First-principles data

At the LAK level, neutral Hf on the Nb site in trigonal HfTaNbC3 in P3m1 (24-atom cell, from the pure elements) (remark: doubtful: it includes the strain energy of another functional's geometry) shows a formation energy of -0.9 eV. According to PBEsol, a neutral O-site vacancy in cristobalite-type BAsO4 in I-4 (30-atom cell, from the pure elements) has a formation energy of 2.3 eV. According to MACE-MPA-0 (machine-learned potential), a neutral Ga-site vacancy (next to 4 P) in orthorhombic ordered GaP0.75As0.25 in Amm2 (32-atom cell, from the pure elements) has a formation energy of 2.7 eV. According to LDA, a neutral C-site vacancy (site 4 of 8) in rhombohedral SiC4 in R3m (40-atom cell, Si-rich) (remark: doubtful: it includes the strain energy of another functional's geometry) has a formation energy of 5.7 eV.